Computed values

Q: What does r2SCAN give for BaMgSn2 [Pnma]?
A: The reflectance (450 nm) is 56 %, the reflectance (550 nm) is 54 %, the reflectance (633 nm) is 50 % and the reflectance (650 nm) is 50 %.

Q: What does r2SCAN give for LaMg4Co [Pmma]?
A: The reflectance (450 nm) is 56 %, the reflectance (550 nm) is 61 %, the reflectance (633 nm) is 61 % and the reflectance (650 nm) is 61 %.

Task: estimate the r2SCAN result for HfRhSn [F-43m].
Answer: reflectance (450 nm) 48 %, reflectance (550 nm) 48 %, reflectance (633 nm) 36 % and reflectance (650 nm) 35 %

Task: estimate the r2SCAN result for ZrV8W3 [P3m1].
Answer: reflectance (450 nm) 61 %, reflectance (550 nm) 60 %, reflectance (633 nm) 62 % and reflectance (650 nm) 61 %

Task: estimate the r2SCAN result for Mo4P3 [Pnma].
Answer: reflectance (450 nm) 53 %, reflectance (550 nm) 53 %, reflectance (633 nm) 55 % and reflectance (650 nm) 55 %

Q: What does r2SCAN give for ScTi4N6 [Cmcm]?
A: The reflectance (450 nm) is 39 %, the reflectance (550 nm) is 32 %, the reflectance (633 nm) is 28 % and the reflectance (650 nm) is 28 %.

Q: What does r2SCAN give for Zn7Al6 [R-3m]?
A: The reflectance (450 nm) is 90 %, the reflectance (550 nm) is 91 %, the reflectance (633 nm) is 91 % and the reflectance (650 nm) is 91 %.

Task: estimate the r2SCAN result for Mg4Rh5Ga [P4/mmm].
Answer: reflectance (450 nm) 50 %, reflectance (550 nm) 53 %, reflectance (633 nm) 54 % and reflectance (650 nm) 55 %